With DFT-PBE, we obtain for the (010) surface of NbW2MoSi8 (space group Cmmm) (11.9 Å film) (remark: doubtful: it includes the strain energy of another functional's geometry) a surface energy σ of 2.3 J/m^2. With DFT-PBE, we obtain for the (001) surface plane of RhRu (space group #12) (18.5 Å film) a surface energy σ of 2.5 J/m^2. With DFT (LDA), we obtain for the (010) surface of CoNiSi2 (space group Pmc21) (11.5 Å film) (remark: doubtful: it includes the strain energy of another functional's geometry) a surface energy σ of 3.7 J/m^2. With DFT-r2SCAN, we obtain for the (0001) surface of Sr3CrN3 (space group P63/m) (7.8 Å film) (remark: doubtful: a reported test of magnetic order or of stability may not show what is said of it) a surface energy σ of 0.8 J/m^2. Calculations on the (001) surface of Al4SiO8 (space group C2/m) (22.3 Å film) with rigid-ion Morse (force field) yield a surface energy σ of 2.6 J/m^2. Calculations on the (111) surface of L12 Ni3Fe (space group Pm-3m) (8.0 Å film) with MACE-MPA-0 (machine-learned potential) yield a surface energy σ of 2.3 J/m^2. With MACE-MPA-0 (machine-learned potential), we obtain for the (111) surface plane of cuprite-type Ag2O (8.0 Å film) a surface energy σ of 0.5 J/m^2. With PET-OMAD-S (machine-learned potential), we obtain for the (001) surface of MnP-type VAs (space group Pnma) (12.5 Å film) a surface energy σ of 1.8 J/m^2. Calculations on the (001) surface plane of Hf2N3Nb (space group #71) (4.7 Å film) with SevenNet-l3i5 (machine-learned potential) yield a surface energy σ of 2.6 J/m^2. With LAK, we obtain for the (10-11) surface plane of O2Ti (space group #180) (7.8 Å film) (remark: doubtful: it includes the strain energy of another functional's geometry) a surface energy σ of 0.3 J/m^2. In the lab, O2Ti (rutile, P42/mnm) shows a mean surface energy of 2.2 J/m² (anhydrous surface). With PET-OMat-S (machine-learned potential), we obtain for the (001) surface plane of α-O2Te (9.3 Å film) a surface energy σ of 0.4 J/m^2. Calculations on the (110) surface plane of CoTi (space group #221) (6.2 Å film) with MEAM (force field) yield a surface energy σ of 2.9 J/m^2.